Computed values

reaction HCOOH* → HCO* + OH* on Ru(10-15) precovered with 1.2 dmbd per nm², 1.69 nm² cell, dmbd: 2,3-dimethylbutadiene / harmonic transition-state theory on optB88-vdW//rev-vdW-DF2 (remark: the same calculation in rev-vdW-DF2 missed its lab check on clean surfaces' barriers; any barrier to entering the layer is left out) / log10 of the reaction probability per collision from the gas (300 °C, if the layer doesn't block it) 0.0
slab model of the antipolar orthorhombic Pbca HfO$_2$ (010) surface (free-standing, 6 cation layers), orientation given for a 10.0 × 5.2 × 5.0 Å bulk cell, each surface with 2 NH in place of 2 O per 50 Å² / r2SCAN+rVV10 (remark: not checked against measurements) / effective coordination number in cation layer 1 (counted from the surface, mean of both faces) 5.5 / effective coordination number in cation layer 2 (counted from the surface, mean of both faces) 6.7 / effective coordination number in cation layer 3 (counted from the surface, mean of both faces) 6.8
amorphous oxide of Ga and Zn in the atomic ratio 2:1, O atom (bonded to 3 Ga; to 2 Ga and 1 Zn without the defect; 1.69 Å from the defect) at an O vacancy (charge +2; the missing O was bonded to 2 Ga and 1 Zn; nearest metals Ga at 1.9 Å, Ga at 2.0 Å, Zn at 2.0 Å, Zn at 3.2 Å and Ga at 3.3 Å) / LAK on r2SCAN geometries (remark: such values missed their lab check; a learned potential made the glass; includes a lasting rearrangement of the glass) / quadrupole coupling C_Q of ¹⁷O 4.27 MHz
monoclinic O$_2$Zr, substitutional Ni on the Zr site, charge +2, spin 1, about C1 symmetry, nucleus: O with 3 Zr at 2.03 to 2.21 Å, 2.79 Å from the atom with the most spin / HSE (remark: a lower, rearranged state exists) / principal ¹⁷O hyperfine value (smallest in size) -0.41 MHz / principal ¹⁷O hyperfine value (middle in size) -0.99 MHz / principal ¹⁷O hyperfine value (largest in size) -10.9 MHz / core-polarization part of the isotropic ¹⁷O hyperfine coupling 3.06 MHz
amorphous oxide of In and Zn in the atomic ratio 1:5, O atom (bonded to 4 Zn; 3.00 Å from the defect) at an O vacancy holding one H (charge +1; as H on metal; the missing O was bonded to 4 Zn; nearest metals Zn at 1.9 Å, Zn at 1.9 Å, Zn at 2.1 Å, Zn at 2.6 Å and Zn at 3.2 Å) / r²SCAN (remark: such values missed their lab check; a learned potential made the glass) / quadrupole coupling C_Q of ¹⁷O 1.65 MHz / field-gradient asymmetry η 0.40
HfSiO4 [I41/amd], Ti on Hf's site next to a vacancy of O, charge -1, spin 1/2, about Cs symmetry, nucleus: Hf with 7 O at 2.09 to 2.27 Å, 3.63 Å from the atom with the most spin / r2SCAN on HSE06 geometries / net spin on the atom (in its Voronoi cell) -0.001 electrons
In-Ga-Zn oxide (amorphous, 2:3:1 metal atomic ratio), O atom (neighbours Ga at 1.90 Å (which has 4 O), Ga at 1.90 Å (4 O), Zn at 2.00 Å (4 O), Zn at 2.15 Å (4 O)), pristine, quenched model 8, 1 eV broadening, energies calibrated against the measured ZnO peak / LAK with a full core hole on r2SCAN geometries (remark: not checked against measurements; a learned potential made the glass) / peak cross-section of the O K-edge absorption (1st of 2 peaks) 1.30 Mb / peak cross-section of the O K-edge absorption (2nd of 2 peaks) 0.73 Mb
gas-phase protolysis Ir(MeCp)(cod) + N2H4 → Ir(NH2NH)(cod) + MeCpH, MeCpH: 1-methylcyclopentadiene, cod: 1,5-cyclooctadiene / PBE0-D3(BJ)//ωB97X-D3(BJ) (remark: the same calculation in ωB97M-V missed its lab check on transition metals' reaction enthalpies) / reaction enthalpy at 298 K 144.8 kJ/mol
Al$_3$Sc [Pm-3m], L1₂ structure, shear on (110) along [001], all other stresses relaxed / r²SCAN (remark: not checked against measurements; approximate; only a few wavevectors were tested) / true stress at the first instability (by a soft phonon) 14.5 GPa / engineering shear strain at the first instability 22.7 %
a C dangling bond (backed by three C, a C on a Si site of the top layer) near the interface of SiO2 on the polar faces of 4H-SiC (model 4), 0.9 Å into the 4H-SiC from interface 1, the Si face, (0001), of 4H-SiC against SiO2, total charge 0, reaction: C-Cl + H2O → C-OH + HCl / RPBE + transition-state theory with a kT/h prefactor (remark: one path at one site in one model; an end point may not be fully relaxed; not checked against measurements) / log10 of the zero-point-corrected reverse rate per second (at 125 °C) -15.6 / log10 of the zero-point-corrected reverse rate per second (at 400 °C) -3.7
*CH$_3$C(CH$_2$)N → *CH$_2$C(CH$_2$)N + *H on NiAl(100) (Al-terminated) / harmonic transition-state theory on r2SCAN+rVV10//rev-vdW-DF2 (remark: the same calculation in rev-vdW-DF2 missed its lab check on barriers) / log10 of the forward rate constant in s⁻¹ (200 °C) 3.4 / log10 of the forward rate constant in s⁻¹ (300 °C) 5.0 / log10 of the forward rate constant in s⁻¹ (400 °C) 6.1 / log10 of the backward rate constant in s⁻¹ (300 °C, per site at unit coverages) -4.3
amorphous Ga-Zn oxide (Ga:Zn = 1:1), O atom (of a hydroxyl; neighbours Ga at 1.86 Å (which has 4 O), Zn at 2.16 Å (4 O), Zn at 2.20 Å (4 O); H at 1.046 Å; 1.05 Å from the defect) at interstitial H (charge -1; as a hydroxyl; nearest metals Ga at 2.3 Å, Zn at 2.4 Å, Zn at 2.6 Å, Zn at 2.7 Å and Zn at 2.9 Å) / HSE06 on r2SCAN geometries (remark: such values missed their lab check; a learned potential made the glass; metals trap two of the electrons; the sign means little, as η is near 1) / quadrupole coupling C_Q of ¹⁷O 3.82 MHz / field-gradient asymmetry η 0.75